First-principles data

Task: estimate the GGA-PBEsol result for ordered Mo₀.₅W₀.₅TiSi₂ (space group Pmm2).
Answer: elastic-constant Debye temperature T_D 496.4 K

Q: What does r²SCAN give for MgGeN2 (space group I-42d)?
A: The elastic-constant Debye temperature T_D is 649.7 K.